YCuOTe (P4/nmm), (101) surface, ending in Te over CuO by DFT (r2SCAN) → outward shift δz of outer Te atoms with respect to mid-slab 0.18 angstrom
Zr2Se (Pnnm), (010) surface, ending in Se (out of ZrSe) over Zr, Zr (out of ZrSe), Se, Zr, Zr2Se, Zr, Zr, Zr2Se, Zr, Se, ZrSe, Zr, Zr, ZrSe and Se by DFT (r2SCAN) → outward shift δz of outer Se atoms with respect to mid-slab -0.12 angstrom
Sr3Zr2O7 (I4/mmm), (110) surface, ending in half a plane of O over Sr3Zr2O3 by DFT (r2SCAN) → outward shift δz of outer O atoms with respect to mid-slab -0.55 angstrom
CsNb(PO4)2 (C2/m), (101) surface, ending in O over O and 2 O by DFT (r2SCAN) → outward shift δz of outer O atoms with respect to mid-slab -0.27 angstrom
Sr4HfO6 (R-3c), (11-20) facet, outermost layer 2 Sr, subsurface 2 O by DFT (r2SCAN) → outward shift δz of outer Sr atoms with respect to mid-slab -0.24 angstrom
YPd2Si2 (I4/mmm), (103) facet, outermost layer Pd, subsurface Si by DFT (r2SCAN) → outward shift δz of outer Pd atoms with respect to mid-slab -0.26 angstrom
TiSe3 (P21/m), (100) facet, outermost layer Se, subsurface Se and Ti by r2SCAN+rVV10 → outward shift δz of outer Se atoms with respect to mid-slab 0.12 angstrom
Rb2Se3 (Cmc21), (010) facet, outermost layer Rb, subsurface Rb and 2 Se by r2SCAN+rVV10 → outward shift δz of outer Rb atoms with respect to mid-slab -0.17 angstrom
Bi2(SeO3)2(SeO4) (C2/c), (110) surface, ending in O over half a plane of O and Se by DFT (r2SCAN) → outward shift δz of outer O atoms with respect to mid-slab -0.28 angstrom
tolovkite (IrSbS) (P213), (100) surface, ending in SbS over Ir by DFT (r2SCAN) → outward shift δz of outer S atoms with respect to mid-slab -0.12 angstrom, outward shift δz of outer Sb atoms with respect to mid-slab 0.06 angstrom
Zr4CuO2 (Cmcm), (001) facet, outermost layer a half-occupied layer of Zr, subsurface O by DFT (r2SCAN) → outward shift δz of outer Zr atoms with respect to mid-slab -0.31 angstrom
CoAl2Si2 (C2/m), (010) facet, outermost layer CoAl2Si2, subsurface CoAl2Si2 by DFT (r2SCAN) → outward shift δz of outer Co atoms with respect to mid-slab -0.12 angstrom, outward shift δz of outer Al atoms with respect to mid-slab 0.05 angstrom
Ba2BiInS5 (Cmc21), (100) facet, outermost layer Ba2BiInS5, subsurface Ba2BiInS5 by r2SCAN+rVV10 → outward shift δz of outer Bi atoms with respect to mid-slab -0.23 angstrom, outward shift δz of outer Ba atoms with respect to mid-slab -0.13 angstrom, outward shift δz of outer In atoms with respect to mid-slab -0.32 angstrom
Ca5MnO6 (C2/m), (101) surface, ending in Ca5MnO6 over Ca5MnO6 by r2SCAN+U → outward shift δz of outer O atoms with respect to mid-slab -0.05 angstrom, outward shift δz of outer Ca atoms with respect to mid-slab -0.01 angstrom, outward shift δz of outer Mn atoms with respect to mid-slab -0.19 angstrom
TiV2C (Cmcm), (100) facet, outermost layer TiV2C, subsurface TiV2C by DFT (r2SCAN) → outward shift δz of outer Ti atoms with respect to mid-slab -0.14 angstrom, outward shift δz of outer C atoms with respect to mid-slab -0.15 angstrom, outward shift δz of outer V atoms with respect to mid-slab 0.02 angstrom
hexagonal NiSe (P63/mmc), (10-11) facet, outermost layer a half-occupied layer of Ni, subsurface Se by DFT (r2SCAN) → outward shift δz of outer Ni atoms with respect to mid-slab -1.29 angstrom
BaScPd2Ga2 (P-3m1), (10-10) surface, ending in PdGa over BaSc by DFT (r2SCAN) → outward shift δz of outer Pd atoms with respect to mid-slab -0.25 angstrom, outward shift δz of outer Ga atoms with respect to mid-slab -0.16 angstrom
K2NaInSb2 (Cmce), (130) surface, ending in K over Sb, K, NaIn, Sb, K and Sb by r2SCAN+rVV10 → outward shift δz of outer K atoms with respect to mid-slab -0.05 angstrom
Rb2SiF6 (Fm-3m), (111) facet, outermost layer Rb, subsurface 3 F by DFT (r2SCAN) → outward shift δz of outer Rb atoms with respect to mid-slab -0.10 angstrom
CaPtIn (Pnma), (210) facet, outermost layer Pt, subsurface Ca by DFT (r2SCAN) → outward shift δz of outer Pt atoms with respect to mid-slab -0.36 angstrom
LaSb2 (Cmce), (110) facet, outermost layer LaSb2, subsurface LaSb2 by r2SCAN+rVV10 → outward shift δz of outer La atoms with respect to mid-slab -0.21 angstrom
BaUSi2O8 (Cmcm), (010) surface, ending in O over Ba by DFT (r2SCAN) → outward shift δz of outer O atoms with respect to mid-slab 0.03 angstrom
Ti5Sn3 (P63/mcm), (10-12) facet, outermost layer Sn, subsurface Ti by DFT (r2SCAN) → outward shift δz of outer Sn atoms with respect to mid-slab 0.11 angstrom
BaCuScSeS2 (Cmcm), (130) facet, outermost layer Cu, subsurface Ba by DFT (r2SCAN) → outward shift δz of outer Cu atoms with respect to mid-slab -0.45 angstrom